Mn3Pd4Zn (I4/mmm, tetragonal), point defect In_Zn, 1 of 4 replaced
functional: r2SCAN+rVV10
electronic density of states near the Fermi level (within about 0.4 eV): 0.308 states/eV per atom
spin polarisation near the Fermi level: 3.44 %
total spin moment per cell: 0.269 μ_B
highest spin moment of any atom: 4.255 μ_B

Ti3Ru8Al5 (I4mm), neutral Al vacancy (site 5 of 5), 32-atom cell, from the pure elements
functional: PET-OMat-S (machine-learned potential)
energy of formation: 4.3 eV

SnPtO4 (Cmmm, orthorhombic)
functional: r²SCAN
calculated bandgap: 0.2 eV

Hf2ZrN2 (R3m)
functional: PET-OMat-S (machine-learned potential)
single-crystal elastic constant C44: 54.73 GPa
polycrystalline Poisson's ratio ν (Hill average): 0.304
polycrystalline P-wave velocity: 5.053 km/s
speed of sound (shear waves, polycrystal): 2.682 km/s
Debye temperature (elastic): 368.0 K

Zr3ON (R3c, rhombohedral)
functional: WC
remark: doubtful: it includes the strain energy of another functional's geometry
enthalpy of formation: -1.9 eV per atom

Al5As2Sb3 (Cm, monoclinic)
functional: HSE
calculated minimum direct band gap: 2.017 eV

Mg8Sb3AsN2 (Amm2)
functional: vdW-DF3-opt2
remark: doubtful: it includes the strain energy of another functional's geometry
enthalpy of formation: -0.6 eV per atom

Hf3Co7Ni2 (C2/m, monoclinic), neutral point defect Co_Hf (20-fold site), calculated in a cell of 36 atoms
functional: r²SCAN
average outward movement of the atoms coordinating the defect site: -0.023 Å
largest displacement magnitude among host-lattice atoms: 0.113 Å

PtPd5GeSi2 (Amm2, orthorhombic)
functional: GGA-PBEsol
electronic density of states near the Fermi level (within about 0.4 eV): 0.217 states/eV per atom

Y2RuIn3 (P6_3/mmc, hexagonal)
functional: HSE12s
electronic density of states near the Fermi level (within about 0.4 eV): 0.418 states/eV per atom

VSn, (10-11)-oriented slab, thickness ~8 Å, In replacing the outermost Sn atoms
functional: GGA-PBEsol
electronic density of states near the Fermi level (within about 0.2 eV): 0.965 states/eV per atom
spin polarisation near the Fermi level: 3.90 %
highest spin moment of any atom: 0.647 μ_B

Hf3Co2Ga4 (P3, trigonal), neutral point defect V_Ga (9-fold site), calculated in a cell of 27 atoms
functional: r2SCAN+SOC
electronic density of states near the Fermi level (within about 0.4 eV): 0.510 states/eV per atom

AgCuHgGeSe4 (I-4, tetragonal), neutral point defect V_Cu, 32-atom supercell, elemental reference states
functional: SG4
remark: doubtful: it includes the strain energy of another functional's geometry
energy of formation: 0.6 eV

HfZrN2 (P6_3/mmc, hexagonal)
functional: r²SCAN
electronic density of states near the Fermi level (within about 0.2 eV): 0.070 states/eV per atom

LiCaGaN2 (P2_1/c, monoclinic), point defect Co_Li, 25% Co doping
functional: PBEsol+SOC
total spin moment per cell: 1.997 μ_B
highest spin moment of any atom: 1.728 μ_B
maximum absolute m_orb over all atomic sites: 0.156 μ_B

K2HF (R-3m), (10-10) surface, 6.7 Å film
functional: GGA-PBEsol
IP: 2.8 eV

CaZrIr2Al (I-4m2, tetragonal)
functional: MACE-MPA-0 (machine-learned potential)
single-crystal elastic constant C44: 22.27 GPa
polycrystalline Poisson's ratio ν (Hill average): 0.380
polycrystalline P-wave velocity: 4.061 km/s
speed of sound (shear waves, polycrystal): 1.784 km/s
Debye temperature (elastic): 219.5 K

ZrSnSe4 (P2/c, monoclinic), isolated sheet, 1 ML
functional: vdW-DF2
IP: 6.5 eV

GeBiTe3 (P-1, triclinic), point defect P_Ge, 1 of 6 replaced
functional: r²SCAN
calculated highest occupied to lowest unoccupied eigenvalue gap: 0.000 eV

CrSbSe (P213), (001) surface, 12.6 Å film
functional: r²SCAN
IP: 5.0 eV

CdHgSSe (P3m1), (11-20) surface, 8.5 Å film
functional: HSE
calculated minimum direct band gap: 2.071 eV

β-copper tetraborate, point defect Ge_B (site 2 of 2), 1 of 16 replaced
functional: SevenNet-l3i5 (machine-learned potential)
substitution energy: 3.3 eV

Pt8CuAg3Ga4 (Immm, orthorhombic)
functional: GGA-PBEsol
electronic density of states near the Fermi level (within about 0.4 eV): 0.269 states/eV per atom
formation energy referenced to the I4/mmm phases of Pt2CuGa and Pt2AgGa: -1.406 meV atom⁻¹

Hf2Pt3 (I4/mmm, tetragonal)
functional: r²SCAN
electronic density of states near the Fermi level (within about 0.2 eV): 0.428 states/eV per atom

BeHgS2 (11-20) surface (R3m, rhombohedral), film thickness 7.5 Å
functional: r2SCAN+D4
EA: 4.1 eV

tetragonal strontium hafnium oxide, point defect Ta_Sr, 1 of 8 replaced
functional: mBJ
total spin moment per cell: 3 μ_B
highest spin moment of any atom: 2.033 μ_B

Hf2ZrNi3Ga3 (Amm2, orthorhombic)
functional: GGA-PBEsol
electronic density of states near the Fermi level (within about 0.4 eV): 0.440 states/eV per atom
formation energy referenced to the P-62m phases of HfNiGa and ZrNiGa: 0.274 meV atom⁻¹

Ga7P4AsSb2 (Cm, monoclinic), neutral point defect V_Ga (site 3 of 7), 28-atom supercell, elemental reference states
functional: GGA-PBEsol
remark: doubtful: it relaxed to a cell whose proportions differ from the given one's by over 8%
energy of formation: 2.8 eV

Zr3CoGe2 (001) surface (Pnma, orthorhombic), film thickness 15.6 Å
functional: HSE
calculated bandgap: 0.0 eV

nickel monosilicide (100) surface (Pmmn, orthorhombic), film thickness 4.4 Å
functional: r²SCAN
electronic density of states near the Fermi level (within about 0.2 eV): 0.317 states/eV per atom

Nb2RuIr3 (P2/m, monoclinic)
functional: HSE
calculated bandgap: 0.0 eV

Cs6AlSb3 (010) surface (P2_1/m, monoclinic), film thickness 6.4 Å
functional: HSE12s
calculated minimum direct band gap: 0.572 eV